Crystal  Space group  Case  Theory  Remark  Result  expt.
Ca2IN  P6_3/mmc, #194  at 0.5 GPa  r2SCAN  -  static relative permittivity 13.4  -
HfMgO6ScY  R3, #146  -  r²SCAN+rVV10  -  effective mass of electrons 1.27 mₑ  -
Ag2GaSe4Y  I-4, #82  -  r2SCAN  without LO-TO splitting  ω_max(Γ) 234 1/cm  -
Ag2FrRbTe2  P-3m1, #164  shear strain of +2.25% between the [11-20] and [1-100] directions  r2SCAN  -  minimum optical phonon frequency ω_min at the Γ point (imaginary modes negative) 34.66 1/cm  -
IrMgTiZn  F-43m, #216  -  optB88-vdW  -  N(E) within ~0.2 eV of E_F 0.788 states/eV per atom; Fermi velocity averaged over the Fermi surface 3.114 10⁵ m/s  -
CdPb2Se4Sn  R3m, #160  -  AM05  -  heat of formation -0.53 eV/atom  -
AuNi3  Pm-3m  on the lattice of AuCu3  HISS  -  calculated energy gap 0.00 eV  -
TiWGe  P-62m  -  rev-vdW-DF2  doubtful: it includes the strain energy of another functional's geometry  heat of formation -0.26 eV/atom  -
As3Au2Ba3Pt  R32, #155  -  HSE06  -  N(E) within ~0.4 eV of E_F 0.179 states/eV per atom; Voigt–Reuss–Hill shear modulus 31.87 GPa; E_Hill 81.31 GPa; frequency of the highest optical mode at Γ in the computed cell 202.6 1/cm; energy relative to the composition-weighted average of BaAuAs and BaPtAs in their P-6m2 forms -9.017 meV/atom; isotropic Poisson ratio (VRH) 0.276  -
GaO3Y  Pcca, #54  -  r2SCAN  -  mean clamped-ion dielectric constant 3.846; direction-averaged n(0) 1.961  -
Mn2InGa  P4/mmm  -  HSE06  -  N(E) within ~0.2 eV of E_F 0.308 states/eV per atom; spin polarization ratio near the Fermi energy -5.60 %; largest on-site spin moment 4.362 μ_B  -
BaGeZn  P6_3/mmc, #194  +1.6% (0001) biaxial strain  MACE-MPA-0 (machine-learned potential)  without LO-TO splitting  ω_max(Γ) 147 1/cm  -
BaHSI  P63mc  -  PBEsol  -  minimum optical phonon frequency ω_min at the Γ point (imaginary modes negative) 29.62 1/cm; mean clamped-ion dielectric constant 3.639; direction-averaged n(0) 1.908; extraordinary minus ordinary refractive index -0.048  -
BaCuSi  P-6m2  -  r²SCAN+D3(BJ)  -  in-plane ρ_0 × λ (⊥ c) 11.62 10⁻¹⁶ Ω m²; out-of-plane (c-axis) ρλ product 119.2 10⁻¹⁶ Ω m²  -
GeLu2MoO8  I-4, #82  -  HSE06  -  heat of formation -2.69 eV/atom  -
MgSn2Bi2  Cmc21  -  PBEsol  -  mass density 8.069 g/cm3; ⟨d_NN⟩ 3.067 Å; a 5.552 Å; b 16.48 Å; unit cell dimension c 6.113 Å; average bond length from Bi to its 6 closest atoms 3.156 Å  -
Mg2Zn3S5  R3m  -  r2SCAN  -  minimum optical phonon frequency ω_min at the Γ point (imaginary modes negative) 48.02 1/cm; lattice thermal conductivity at 300 K, averaged over x, y and z 15.13 W m⁻¹ K⁻¹; κ_L perpendicular to c at 300 K 17.88 W m⁻¹ K⁻¹; κ_L along the c axis at 300 K 9.628 W m⁻¹ K⁻¹; average κ_L at 300 K (isotopically pure) 15.82 W m⁻¹ K⁻¹  -
LaPtZn2  R3m, #160  -  HSE06  -  calculated energy gap 0.00 eV  -
C4Hf2MoZr  Pmmm, #47  -  HSE06  doubtful: it includes the strain energy of another functional's geometry  heat of formation -0.73 eV/atom  -
N2OTi2  Fmmm, #69  -  r²SCAN+D3(BJ)-ATM  -  frequency of the highest optical mode at Γ in the computed cell 880.5 1/cm  -
KTiF2Cl2  P4/mmm  -  r²SCAN+SOC  -  N(E) within ~0.2 eV of E_F 0.356 states/eV per atom; largest on-site spin moment 0.904 μ_B; largest magnitude of the atomic orbital moment μ_L 0.026 μ_B  -
Mo2WAl  Fm-3m  on the lattice of Ti2WAl  LDA (VWN)  -  calculated energy gap 0.00 eV  -
AsB2P  P-4m2, #115  shear strain of +4.5% between the [100] and [001] directions  HSE06  -  calculated energy gap 1.45 eV  -
ordered W0.25Mo0.75S0.25Se1.75  P3m1, #156  at 4.5 GPa  r²SCAN+D3(BJ)  -  cell volume per atom 18.7 Å³/atom  -
CdO6STi  P312, #149  -  HSE06  -  calculated minimum direct band gap 4.096 eV  -
CoHf4Pt  P4/mmm, #123  -  PBEsol  -  C13 126.9 GPa; C33 180.8 GPa; C44 69.96 GPa; largest on-site spin moment 0.629 μ_B; isotropic Poisson ratio (VRH) 0.330; longitudinal sound velocity v_l (polycrystalline) 3.944 km/s  -
GaLiTe2  I4/mcm, #140  -  PBEsol  -  cell volume per atom 25.5 Å³/atom  -
BaCa2Mg  Fm-3m, #225  -  PBEsol  doubtful: two programs disagree under PBEsol  electrical resistivity at 300 K 44.7 uOhm cm  -
ordered NdNiGe0.5Si0.5  P-6m2, #187  -  r2SCAN  -  heat of formation -0.73 eV/atom  -
Pb2SSnTe2  P3m1, #156  +0.8% (0001) biaxial strain  LDA  -  cell volume per atom 29.3 Å³/atom  -
orthorhombic Sb2Se3  Pnma  -2% biaxial strain in the (100) plane  optB88-vdW  -  calculated energy gap 0.83 eV  unstrained Sb2Se3 (orthorhombic, Pnma): band gap = 1.2 eV
BLaPtRh2  P4/mmm, #123  -  HSE06  -  minimum optical phonon frequency ω_min at the Γ point (imaginary modes negative) 76.90 1/cm  -